Within r2SCAN-D4//ωB97X-D3(BJ), electron-attachment-induced dissociation of gaseous AlH3(thf) into H and a loose complex of fragments with overall formula AlH2(thf)⁻ (thf: tetrahydrofuran) (remark: not checked against measurements) is found to have a thermochemical threshold at 0 K of 3.29 eV.
the gas-phase ion-pair formation e⁻ + VO(OiPr)2 → V(OiPr)2⁺ + O⁻ + e⁻ was studied in PBE0-D3(BJ)//ωB97X-D3(BJ) (remark: not checked against measurements), where its thermochemical threshold at 0 K equals 11.24 eV.
Within B2GP-PLYP-D3(BJ)//ωB97X-D3(BJ), gas-phase negative ion formation via e⁻ + GeHFCl2 → GeHFCl + Cl⁻ (remark: not checked against measurements) is found to have a thermochemical threshold at 0 K of 0.51 eV.
Within PBE0-D3(BJ)//ωB97X-D3(BJ), the gas-phase dissociative electron attachment e⁻ + PbOCl → PbCl + O⁻ (remark: not checked against measurements) is found to have a thermochemical threshold at 0 K of 1.27 eV.
the polar dissociation of an isolated Ir(SiH3)(CO)3 molecule to Ir(CO)3⁻ and SiH3⁺ by electron impact was studied in CCSD(T)//ωB97X-D3(BJ) (remark: not checked against measurements), where its thermochemical threshold at 0 K equals 8.68 eV.
the gas-phase dissociative electron attachment e⁻ + Se(OH)(OEt) → Se(OEt) + OH⁻ was studied in CCSD(T)//ωB97X-D3(BJ) (remark: not checked against measurements), where its thermochemical threshold at 0 K equals 1.13 eV.
dissociative ionization of gaseous W(PF3) to W + PF3⁺ + 2 e⁻ by electron impact was studied in CCSD(T)//ωB97X-D3(BJ) (remark: not checked against measurements; includes a large, rough spin-orbit shift; a ground state's spin is unsure), where its thermochemical threshold at 0 K equals 12.20 eV.
the gas-phase dissociative electron attachment e⁻ + TeO2(OH) → TeO2 + OH⁻ was studied in PBE0-D3(BJ)//ωB97X-D3(BJ) (remark: not checked against measurements), where its thermochemical threshold at 0 K equals 0.09 eV.
CF2⁺ formation from gas-phase CF2Cl (e⁻ + CF2Cl → CF2⁺ + Cl + 2e⁻) was studied in B2GP-PLYP-D3(BJ)//ωB97X-D3(BJ) (remark: not checked against measurements), where its thermochemical threshold at 0 K equals 13.34 eV.
Within CCSD(T)//ωB97X-D3(BJ), the gas-phase dissociative ionization e⁻ + acnac → CH3NCCHC(O)CH3⁺ + CH3 + 2 e⁻ (parent molecule: the neutral radical of the 4-methylamino-3-penten-2-onato ligand) (remark: not checked against measurements) is found to have a thermochemical threshold at 0 K of 9.68 eV.
the gas-phase dissociative electron attachment e⁻ + SiF2(OtBu) → SiF(OtBu) + F⁻ was studied in ωB97M-V//ωB97X-D3(BJ) (remark: not checked against measurements), where its thermochemical threshold at 0 K equals 0.99 eV.
the gas-phase dissociative electron attachment e⁻ + Ru(EtCp)(CO) → Ru(CO) + EtCp⁻ was studied in ωB97M-V//ωB97X-D3(BJ) (remark: not checked against measurements), where its thermochemical threshold at 0 K equals 1.92 eV.
Within PBE0-D3(BJ)//ωB97X-D3(BJ), the gas-phase ion-pair formation e⁻ + Pt(MeCp)Me2 → Pt(MeCp)Me⁺ + CH3⁻ + e⁻ (remark: not checked against measurements) is found to have a thermochemical threshold at 0 K of 9.37 eV.
Within ωB97M-V//ωB97X-D3(BJ), the Si(SiH3)⁻ + Cl dissociation channel of electron attachment to an isolated Si(SiH3)Cl molecule (remark: not checked against measurements) is found to have a thermochemical threshold at 0 K of 2.75 eV.
the gas-phase dissociative ionization e⁻ + Nb(NtBu)H → Nb(NtBu)⁺ + H + 2 e⁻ was studied in ωB97M-V//ωB97X-D3(BJ) (remark: not checked against measurements), where its thermochemical threshold at 0 K equals 9.15 eV.
Within ωB97M-V//ωB97X-D3(BJ), the GeI⁻ + H dissociation channel of electron attachment to an isolated GeHI molecule (remark: not checked against measurements) is found to have a thermochemical threshold at 0 K of 1.27 eV.
Within B2GP-PLYP-D3(BJ)//ωB97X-D3(BJ), the gas-phase ion-pair formation e⁻ + Pt(CO)2(SMe2) → Pt(CO)2⁻ + Me2S⁺ + e⁻ (remark: not checked against measurements) is found to have a thermochemical threshold at 0 K of 8.49 eV.
Within ωB97M-V//ωB97X-D3(BJ), the gas-phase dissociative electron attachment e⁻ + RuCpMe → RuMe⁻ + Cp (remark: not checked against measurements; spin-contaminated) is found to have a thermochemical threshold at 0 K of 3.16 eV.
Within B2GP-PLYP-D3(BJ)//ωB97X-D3(BJ), the gas-phase ion-pair formation e⁻ + MoCpBr → MoBr⁺ + Cp⁻ + e⁻ (remark: not checked against measurements) is found to have a thermochemical threshold at 0 K of 10.23 eV.
the gas-phase dissociative ionization e⁻ + RhMe(CO)4 → RhMe(CO)3 + CO⁺ + 2 e⁻ was studied in r2SCAN-D4//ωB97X-D3(BJ) (remark: not checked against measurements), where its thermochemical threshold at 0 K equals 14.65 eV.
Within B2GP-PLYP-D3(BJ)//ωB97X-D3(BJ), the gas-phase dissociative electron attachment e⁻ + TiClBr3 → TiBr3 + Cl⁻ (remark: not checked against measurements) is found to have a thermochemical threshold at 0 K of 0.62 eV.
the gas-phase ion-pair formation e⁻ + MgMeCl → MgCl⁺ + CH3⁻ + e⁻ was studied in ωB97M-V//ωB97X-D3(BJ) (remark: not checked against measurements), where its thermochemical threshold at 0 K equals 10.40 eV.
Within CCSD(T)//ωB97X-D3(BJ), the gas-phase dissociative electron attachment e⁻ + nPrOH → CH3CH2CHOH⁻ + H (parent molecule: 1-propanol) (remark: not checked against measurements) is found to have a thermochemical threshold at 0 K of 4.11 eV.
Within r2SCAN-D4//ωB97X-D3(BJ), gas-phase negative ion formation via e⁻ + RuF2Cl → RuF2 + Cl⁻ (remark: not checked against measurements) is found to have a thermochemical threshold at 0 K of -0.81 eV.
Within B2GP-PLYP-D3(BJ)//ωB97X-D3(BJ), the gas-phase ion-pair formation e⁻ + MoO2(Me-amd)2 → MoO2(Me-amd)⁺ + Me-amd⁻ + e⁻ (Me-amd: N,N'-dimethylacetamidinato) (remark: not checked against measurements) is found to have a thermochemical threshold at 0 K of 8.50 eV.
Within PBE0-D3(BJ)//ωB97X-D3(BJ), the gas-phase dissociative electron attachment e⁻ + MgHEt → MgEt⁻ + H (remark: not checked against measurements) is found to have a thermochemical threshold at 0 K of 1.92 eV.
Within PBE0-D3(BJ)//ωB97X-D3(BJ), the gas-phase reaction e + GeF2I2 → GeF2I + I⁺ + 2e (remark: not checked against measurements) is found to have a thermochemical threshold at 0 K of 12.89 eV.
the gas-phase dissociative ionization e⁻ + EtCOMe → CH3C(O)CH2⁺ (rearranged) + CH3 + 2 e⁻ (parent molecule: 2-butanone) was studied in CCSD(T)//ωB97X-D3(BJ), where its thermochemical threshold at 0 K equals 10.31 eV.
Within PBE0-D3(BJ)//ωB97X-D3(BJ), the gas-phase ion-pair formation e⁻ + 1,2,4,5-C6H2F4 → C6H2F3⁺ (SMILES Fc1[c]cc(F)c(F)c1) + F⁻ + e⁻ (parent molecule: 1,2,4,5-tetrafluorobenzene) (remark: not checked against measurements) is found to have a thermochemical threshold at 0 K of 11.15 eV.
the gas-phase dissociative ionization e⁻ + ZnEtBr → ZnEt + Br⁺ + 2 e⁻ was studied in CCSD(T)//ωB97X-D3(BJ) (remark: not checked against measurements), where its thermochemical threshold at 0 K equals 15.81 eV.
the gas-phase dissociative ionization e⁻ + H2NCH2CH2NH2 → NH2CH2CH2 + NH2⁺ + 2 e⁻ (parent molecule: ethylenediamine) was studied in PBE0-D3(BJ)//ωB97X-D3(BJ), where its thermochemical threshold at 0 K equals 14.64 eV.
Within r2SCAN-D4//ωB97X-D3(BJ), the gas-phase EI fragmentation pathway RuH(PF3) + e⁻ → [RuH]⁺ + PF3 + 2e⁻ (remark: not checked against measurements; a ground state's spin is unsure) is found to have a thermochemical threshold at 0 K of 10.59 eV.